| formula | space group | functional | remark | energy of mixing ΔE_mix (reference states: Ac₂NOBr and Ac₂NOCl, both in space group I4̄m2) [meV/atom] |
|---|---|---|---|---|
| orthorhombic Ac₄BrClN₂O₂ | C222, #21 | SevenNet-0 (machine-learned potential) | doubtful: the cell and its end members may not have kept one structure | 0.808 |